Calculated properties

monoclinic HfO$_2$, carbon atom occupying an oxygen lattice site neighboring a sulfur atom occupying an oxygen lattice site, charge +1, spin 1/2, on the O site with 3 Hf at a mean 2.08 Å and the O site with 3 Hf at a mean 2.08 Å, about C1 symmetry, nucleus: S with 1 C at 1.72 Å and 4 Hf at 2.42 to 3.06 Å, part of the defect, 1.72 Å from the atom with the most spin by HSE06 → ³³S NQCC -22.4 MHz, electric field gradient asymmetry parameter 0.48, Voronoi atomic spin population ρ 0.110 electrons, p contribution to the site's PAW-sphere spin magnetisation 0.046 electrons, N$_d$↑ − N$_d$↓ in the atom's PAW sphere 0.016 electrons
a-InGaO (In:Ga = 2:1), O atom (bonded to 4 In; 3.85 Å from the defect) at interstitial H (charge -1; as H on metal; nearest metals In at 1.8 Å, In at 2.0 Å, In at 2.1 Å, Ga at 3.2 Å and In at 3.5 Å) by r2SCAN (remark: such values missed their lab check; a learned potential made the glass; usually not the lowest form at this charge) → ¹⁷O quadrupole coupling constant (C_Q) 2.42 MHz, quadrupolar asymmetry parameter η$_Q$ 0.38
S on Si at the coincident-site interface of tetragonal MoSi$_2$ (110) and bcc Ta (110), occupying the Si lattice site 1.2 Å from the boundary plane, 1.06 nm² of interface per impurity atom, 3:7 surface cell coincidence, in-plane misorientation 24.7°, Ta slab strained by 1.4% and -3.1% by r2SCAN (remark: not checked against measurements; an idealized interface, with no sites tried inside the Ta) → segregation energy from substitutional solution in the MoSi$_2$ bulk (negative when the solute is bound) -1.07 eV
uncovered (111) face of copper, W atom (in Cl3W; bonded to 3 Cl, and to 4 Cu of the surface) of the adsorbed product of the step WCl4* → WCl3* + Cl* (earlier: WCl5 dissociates at its bond to Cl), at a coverage of 1.14/nm² by RPBE ΔSCF on r²SCAN+rVV10 geometries (remark: its lab check passed, but had no case like this; its calibration, in a metal, may not carry over; the product may have lower forms; about the mean of a spin-split line; less sure for a transition metal in a compound) → W 4f7/2 binding energy (referenced to the Fermi level, calibrated to one measured line) 32.07 eV
solution reaction H$_2$O + Si(OH)$_3$(Ge(SiH$_3$)$_3$) → Si(OH)$_4$ + GeH(SiH$_3$)$_3$ (solvent: water), 1 molar in pure water, molecules treated as undissociated, explicit solvent omitted by ωB97M-V/SMD//B3LYP-D4 (remark: checked against only a few measurements) → reaction Gibbs energy Δ$_r$G at 25 °C -99.3 kJ mol⁻¹, ΔE$_{rxn}$ (electronic) -78.2 kJ mol⁻¹
surface reaction cyclo[CCHCHCHCH](ads) → cyclo[CCCHCHCH](ads) + H(ads) on ScSi(010) with Sc/Si termination (cell with c < a < b) by optB88-vdW//rev-vdW-DF2 (remark: not checked against measurements) → energy of reaction with all species adsorbed separately 0.15 eV
hydroxylated α-Al2O3(0001), with 15.3 bridging OH per nm², C atom (bonded to 2 H, O and C; C-O 1.41 Å, C-C 1.52 Å; one of 3 alike) of intact adsorbed Ti(OEt)4, coverage 0.73 per nm² by PBEsol ΔSCF on r²SCAN+rVV10 geometries (remark: its lab check passed, but had no case like this) → C 1s binding energy (referenced to the vacuum level of the adsorbate-free surface, calibrated to one measured line) 291.04 eV
amorphous In-Ga-Zn oxide (In:Ga:Zn = 1:3:6), O atom (neighbours Ga at 1.86 Å (which has 4 O), Zn at 2.02 Å (4 O), Zn at 2.03 Å (4 O), Zn at 2.11 Å (4 O)), defect-free, quenched sample 8, 1 eV broadening, energy scale calibrated to ZnO's measured peak by LAK with a full core hole on r²SCAN geometries (remark: such values missed their lab check; a learned potential made the glass) → O K-edge absorption threshold (taken at a cross-section of 0.25 Mb) 532.65 eV, absorption-weighted mean photon energy ⟨E⟩ at the O K edge from 528 to 548 eV 538.53 eV, O K-edge NEXAFS peak position (1st of 3) 534.7 eV, O K-edge photoabsorption peak location (no. 2 of 3) 536.7 eV, hν at O K-edge XAS peak 3 of 3 545.3 eV
BN [F-43m], Er on B's site, with the pure elements as reservoirs by r²SCAN with HSE06 band edges (remark: not converged with the cell's size; the guest's 4f shell is frozen; not checked against measurements) → defect formation energy at mid-gap 9.37 eV, energetically most favorable charge state, Fermi level halfway between VBM and CBM 0.00 e
4H-SiC [P63mc], Au on Si's site, 4H polytype, charge -1, spin 1, on the hexagonal site of Si, about Cs symmetry, nucleus: C with 4 Si at 1.87 to 1.89 Å, 4.78 Å from the atom with the most spin, mean of 4 alike by r²SCAN on HSE06 geometries (remark: the ground state is unsure) → Voronoi atomic spin population ρ 0.041 electrons
α-cristobalite SiO2(101) with 4.9 single silanols per nm², C atom (in a molecule with no bond to the surface; bonded to 2 H, N and C; one of 4 alike) of intact adsorbed Zr(NEtMe)4, coverage 0.61 per nm² by r²SCAN+rVV10 (remark: at best metastable, as a reacted form is lower) → minimum C–H bond length 1.09 Å, maximum bond distance r$_{max}$(C–H) 1.10 Å, d(C–N) 1.45 Å, bond length d(C-C) 1.53 Å, z − z(top heavy atom of the adsorbate-free surface) 3.8 Å
uncovered (111) face of aluminum, band of the twist of CH2 bonded to C and Ru (mixed with the rock of CH2 bonded to C and Ru; the lower in wavenumber of 2 such; one mode per cell) at the reacting site after the step Ru(dmbd)(CO)3 → Ru(dmbd)(CO)2* + CO* (dmbd = 2,3-dimethylbutadiene), 1.1 nm² surface cell by r²SCAN+rVV10 (remark: such values missed their lab check in r2SCAN+rVV10; the product may have lower forms) → harmonic vibrational frequency 773 cm^-1, harmonic wavenumber with deuterium substituted for hydrogen 576 cm^-1
uncovered (111) face of rhodium, surface Rh atom (bonded to 9 Rh, and to Cl and W of the adsorbate; 0.1 Å above the adsorbate-free surface's top heavy atom; one of 2 alike) beside the adsorbed product of the step WCl5 → WCl4* + Cl*, at a coverage of 1.01/nm² by r²SCAN on r²SCAN+rVV10 geometries (remark: the product may have lower forms) → Bader atomic charge q(Rh) in the electronic ground state -0.01 e, Bader charge on core-ionised Rh, counting the hole's positive charge -0.12 e, difference between the highest and lowest initial-state Rh 3d5/2 shifts of like atoms 0.07 eV
gaseous MoO2H, name: hydridodioxomolybdenum by binary-encounter-Bethe (BEB) theory on G0W0 levels//ωB97X-D3(BJ) (remark: not checked against measurements) → peak total electron-impact ionisation cross-section 8.34 Å², incident electron energy at maximum ionization cross section 86 eV
Ti(C$_6$H$_6$)$_2$(g) + 1/2 Si$_2$H$_6$(g) → TiSi(s) + 2 C$_6$H$_6$(g) + 3/2 H$_2$(g) by r²SCAN+rVV10//rev-vdW-DF2 (remark: this method missed its lab check, putting depositions too far uphill) → ΔE$_{rxn}$ (electronic) -1.67 eV, Δ$_r$G at 200 °C, p$_i$ = 1 bar for every gas -2.79 eV, Δ$_r$G at 300 °C, p$_i$ = 1 bar for every gas -3.01 eV, Δ$_r$G at 400 °C, p$_i$ = 1 bar for every gas -3.23 eV
monoclinic Ga$_2$O$_3$, cobalt atom occupying a gallium lattice site, Ga site, CN = 6 (O), d$_{avg}$ = 2.00 Å, M = 2 μB (q = 0), 3 μB (q = -1), metastable at q = 0 by r2SCAN (remark: a lower electronic state was found) → ΔQ (0/-1) 1.76 amu^½ Å, largest atom displacement on changing charge state, 0/-1 0.16 Å
Sb2Te3, recoiling Sb atom, tetradymite structure, bonded to 6 Te, 140-atom cell at 0 K, at r2SCAN+rVV10's lattice, kicked about 3° off [11-20], 43° from pointing at a bonded neighbour, on a line that passes 0.2 Å from the Sb atom 4.3 Å ahead, one trajectory after a recoil of 7.57 eV by r²SCAN molecular dynamics → residual misplaced atom count (interstitial, shifted or anti-site) 2, N$_{repl}$ (same-species replacements) 0.00, final displacement of the primary knock-on atom 2.6 Å
gaseous MnCp(CO)(N2), name: carbonyl(cyclopentadienyl)(dinitrogen)manganese by binary-encounter-Bethe (BEB) theory on G0W0 levels//ωB97X-D3(BJ) (remark: not checked against measurements; a ground state's spin is unsure) → electron-impact TICS at 8 eV 0.214 Å², electron-impact TICS at 10 eV 0.960 Å², electron-impact TICS at 12 eV 1.98 Å², electron-impact TICS at 15 eV 3.80 Å², electron-impact TICS at 20 eV 7.99 Å², electron-impact TICS at 30 eV 14.7 Å²
amorphous 2:1:3 indium-gallium-zinc oxide, In atom (bonded to 5 O; 3.93 Å from the defect) at interstitial H (charge -1; as a hydroxyl; nearest metals Zn at 2.3 Å, Zn at 2.4 Å, Zn at 2.5 Å, Zn at 2.6 Å and In at 2.8 Å) by r2SCAN (remark: not checked against measurements; a learned potential made the glass; metals trap two of the electrons, and in HSE06 such forms are almost never as stable as charge +1; includes a lasting rearrangement of the glass; without the cell's charged background, about 0.2 eV higher per unit of positive charge; with the core hole its sign may differ) → initial-state In 1s core-level shift (CLS) from the mean In binding energy in the defect-free film 0.29 eV, change in the atom's initial-state In 1s binding energy on introducing the defect 0.40 eV
HfZrO$_4$ [#7], aluminum atom occupying a hafnium lattice site neighboring a silicon atom occupying a hafnium lattice site, polar orthorhombic phase, Hf and Zr in alternate (001) planes, charge 0, spin 1/2, about C1 symmetry, nucleus: O with 2 Hf at 2.04 to 2.13 Å and 1 Zr at 2.15 Å, 4.85 Å from the atom with the most spin by HSE06 (remark: a lower, rearranged state exists) → ¹⁷O A-tensor eigenvalue of smallest magnitude -0.59 MHz, ¹⁷O A-tensor eigenvalue of intermediate magnitude -0.71 MHz, ¹⁷O principal hyperfine coupling constant (largest in magnitude) -8.89 MHz, core spin-polarisation contribution to A$_{iso}$(¹⁷O) 2.22 MHz
bare anatase TiO2(101), surface Ti atom (bonded to 5 O, and to N of the adsorbate; 0.3 Å below the adsorbate-free surface's top heavy atom) beside the adsorbed product of the step Ta(NMe2)5 → Ta(NMe2)4* + NMe2*, coverage 0.86 per nm² by r²SCAN on r²SCAN+rVV10 geometries (remark: the product may have lower forms; less sure, as electrons probably drifted into a level that the hole pulls down) → Bader charge on core-ionised Ti, counting the hole's positive charge 2.02 e
AlBr on the Al-terminated (110) surface of D0₂₃ ZrAl$_3$ by rev-vdW-DF2 (remark: some starts fell apart, so it may be short-lived) → d$_{min}$(Al_ads-Al_surf) 2.55 Å, intramolecular Al–Br bond length of the adsorbed species 2.31 Å
a-InGaO (In:Ga = 1:2), in the absence of defects by HSE06 on r²SCAN geometries (remark: such values missed their lab check, which had only other elements; a learned potential made the glass) → ¹¹⁵In NMR quadrupolar coupling C_Q (mean absolute value, averaged over 8 melt-quench models) 231 MHz, site-averaged absolute QCC (C_Q) of In-115, minimum among 8 quenched structures 217 MHz, largest site-averaged ¹¹⁵In C_Q magnitude among 8 quenched models 253 MHz, 1σ scatter of the mean quadrupole coupling constant magnitude C_Q of ¹¹⁵In over 8 quenched samples 12 MHz
uncovered (0001) face of cobalt, N atom (bonded to C and N, and to Co of the surface) of intact adsorbed 1,2,4-triazole, at a coverage of 1.19/nm² by r²SCAN+rVV10 → d(N–C) 1.33 Å, bond length d(N-N) 1.35 Å, d(N–Co_surf) 2.01 Å, z − z(top heavy atom of the adsorbate-free surface) 2.2 Å
hydroxylated hexagonal La2O3(0001), with 10.0 OH per nm², C atom (in C2H5Al; bonded to 3 H and C) of the adsorbed product of the step O-H* + O-AlEt2* → (O)2AlEt* + C2H6 (earlier: AlEt3 monomer binds at O-H and loses Et as C2H6), coverage 0.83 per nm² by r²SCAN on r²SCAN+rVV10 geometries (remark: one of several forms of this termination; the surface is metastable, as it has a lower form; the product may have lower forms; a little less sure, as it converged slowly) → Bader charge on core-ionised C, counting the hole's positive charge -1.07 e, Bader electron gain ΔN of the adsorbate in response to core ionization (overestimates the transferred charge) 0.08
Ru(0001), with a full layer of H in fcc hollows, F atom (bonded to C) of intact adsorbed CF, coverage 0.99 per nm² by RPBE ΔSCF on r²SCAN+rVV10 geometries (remark: not checked against measurements; at best metastable, as a reacted form is lower; a bond of the surface opens) → BE(F 1s) + Φ(adsorbate-free surface) − BE(F 1s, F bonded to H in HF gas) -3.51 eV
bixbyite In2O3 [Ia-3], Al on In's site next to Zr on In's site, charge +1, on the In site with 6 O at 2.18 Å and the In site with 6 O at 2.13 to 2.23 Å, atom: Zr with 6 O at 2.07 to 2.21 Å, part of the defect by r2SCAN → ground-state q$_{Bader}$(Zr) 2.64 e
pristine (-111) facet of m-ZrO$_2$, N atom (in C12H29N3Ta; bonded to 2 C and Ta; one of 2 alike) of reacted Ta(NtBu)(NEt2)3 (split into C12H29N3Ta (on O and Zr) and C4H10N (on Zr)), at a coverage of 0.56/nm² by HSE06 ΔSCF on r²SCAN+rVV10 geometries (remark: not checked against measurements; other products may be lower) → N 1s core-level shift relative to N bonded to 2 C and Ta in gas-phase Ta(NtBu)(NEt2)3 0.69 eV
H$_2$O$_2$ on clean Pd(111), coverage 0.95 per nm², reacted: split into 2 × OH (on Pd), 1 O-O bond opened by RPBE (remark: the same calculation in r2SCAN+rVV10 missed its lab check; other products may be lower) → energy of reactive adsorption from the gas phase, negative for exothermic adsorption -1.78 eV
single V adatom at a close-packed step on V(110) by transition-state theory on RPBE with PBEsol's prefactor (remark: the same calculation in r2SCAN+rVV10 missed its lab check on barriers; functionals disagree on its spin; the prefactor is assumed, and may be tenfold off) → push-out rate per path for descending the step at 25 °C 1.3e+07 s⁻¹, push-out rate per path for descending the step at 100 °C 1.5e+08 s⁻¹, push-out rate per path for descending the step at 250 °C 2.4e+09 s⁻¹, push-out rate per path for descending the step at 400 °C 1.1e+10 s⁻¹
O vacancy near the interface of nitrided SiO2 on 4H-SiC(11-20), at a depth of 2.0 Å in amorphous SiO$_2$ from interface 1, 2-fold coordinated by Si by r2SCAN (remark: one site in one model; the same calculation in HSE06 missed its lab check) → U_eff (q = +1) -1.20 eV
C [#227], substitutional boron neighboring substitutional tin, lowest-energy structure taken separately for each charge by HSE06 → relaxation volume in charge state 0 17.3 Å³, strain derivative of the formation energy in charge state 0 under tensile biaxial strain in the (001) plane -893 meV/%, lowest slope of formation energy vs. tensile strain among defect orientations, uniaxial stress along [110], charge 0 -487 meV/%, rate of change of the formation energy with uniaxial-stress tensile strain along [110], q = 0, highest value over orientations -397 meV/%